Computed values

When Bi$_{4}$InSe$_{7}$ (space group P$\bar{3}$m1) is calculated with r2SCAN+rVV10, the electrons per atom (filled shells, Se 4p) is 4.5 and the band centre from the Fermi level (filled shells, Se 4p) is -3.32 eV.
When KPaNb2O8 (space group P-3m1) is calculated with r2SCAN, the electrons per atom (filled shells, Nb 4d) is 2.6, the band centre from the valence band top (filled shells, Nb 4d) is -2.56 eV, the electrons per atom (filled shells, O 2p) is 4.7 and the band centre from the valence band top (filled shells, O 2p) is -1.58 eV.
When IrPt (space group R-3m) is calculated with r2SCAN, the nearest neighbours (Ir–Ir) is 2.65 Å and the nearest neighbours (Pt–Pt) is 2.75 Å.
When Ba$_{3}$ZrRu$_{2}$O$_{9}$ (space group P6$_{3}$/mmc) is calculated with r2SCAN, the electrons per atom (filled shells, Ba 5p) is 5.9, the band centre from the Fermi level (filled shells, Ba 5p) is -12.34 eV, the electrons per atom (filled shells, Zr 4d) is 1.9, the band centre from the Fermi level (filled shells, Zr 4d) is -4.58 eV, the electrons per atom (filled shells, Ru 4d) is 5.9 and the band centre from the Fermi level (filled shells, Ru 4d) is -3.91 eV.
We ran r2SCAN on Ca4TiSn3Si4O20 (space group P-1) and found that its field gradient Vzz (Ti) is -10.7 ×10²¹ V/m², its field gradient's asymmetry (Ti) is 0.20, its quadrupole coupling size (Ti) is 64.1 MHz and its highest NQR line (Ti) is 13.7 MHz.
We ran r2SCAN on HfMn (space group Pm$\bar{3}$m) and found that its mean Bader charge (Hf) is 0.93 e and its mean Bader charge (Mn) is -0.93 e.
We ran r2SCAN on LaRh2Bi (space group Pnma) and found that its unscreened plasma energy of free electrons is 2.96 eV, its least unscreened plasma energy over polarisations is 2.52 eV, its lowest plasmon is 11.13 eV, its plasmonic quality −ε1/ε2 at 633 nm is 0.26, its sunlight absorbed by an opaque piece is 41 % and its daylight through a 10 nm film is 34 %.
We ran r2SCAN on Y$_{3}$Ru$_{2}$Zn$_{9}$ (space group Immm) and found that its mean Bader basin volume (Y) is 15.8 Å³, its mean Bader basin volume (Ru) is 20.4 Å³ and its mean Bader basin volume (Zn) is 17.1 Å³.
We ran r2SCAN+rVV10 on Y$_{2}$Te$_{2}$S (space group Ibam) and found that its quadrupole coupling size (S) is 5.75 MHz and its highest NQR line (S) is 2.97 MHz.
When Rb$_{2}$NbO$_{3}$F (space group I4mm) is calculated with r2SCAN, the distance to the next valence band is 0.74 eV.
When Ta$_{6}$FeGa$_{2}$ (space group P$\bar{6}$2m) is calculated with r2SCAN, the plasma frequency is 3.72 eV, the rms Fermi velocity is 4.39 ×10⁵ m/s, the resistivity times mean free path is 16.3 ×10⁻¹⁶ Ω m², the lowest plasma frequency is 1.99 eV, the highest plasma frequency is 5.80 eV and the resistivity times mean free path along best axis is 6.79 ×10⁻¹⁶ Ω m².
We ran r2SCAN on YScPtGa (space group Amm2) and found that its resistivity times mean free path along worst axis is 33.8 ×10⁻¹⁶ Ω m².